Computed values

Crystal; System; Functional; Remark; Shortest bond length C-C [Å]; Longest bond length C-C [Å]; Bond length C-Ru [Å]; Bond length C-W (to the surface) [Å]; Height above the adsorbate-free surface's top heavy atom [Å]
clean W(110) surface; C atom (bonded to 3 C and Ru, and to W of the surface) of intact adsorbed (2,4-dimethylpentadienyl)(ethylcyclopentadienyl)ruthenium, at a coverage of 0.88/nm²; r²SCAN+rVV10; partly dissociated, with a bond stretched by over 18%; 1.44; 1.52; 2.34; 2.56; 2.6